Simulation summary

orthorhombic Hf₂NSc (Cmmm, orthorhombic) was studied in PET-MAD-S 1.6 (machine-learned potential), where its softest optical mode frequency at q = 0 (negative if unstable) equals 108.4 cm⁻¹.

Within GGA-PBEsol, Zr4SbC2As (P-6m2) is found to have a softest optical mode frequency at q = 0 (negative if unstable) of 85.38 cm⁻¹, a phonon resistivity ρph perpendicular to c at T = 300 K of 35.41 μΩ cm, a c-axis electron-phonon resistivity at 300 K of 104.5 μΩ cm, a λ of 0.644 and an electron mean free path λ (300 K) of 3.709 nm.